Computed values

crystal, symmetry, system, method, result
rhombohedral NbW4, "R-3m, rhombohedral", (11-20) face, r2SCAN, adsorption energy of whole CO2 in r2SCAN -1.69 eV
WTe2, Pmn21, -, r2SCAN+D4, volume 26.6 Å³ per atom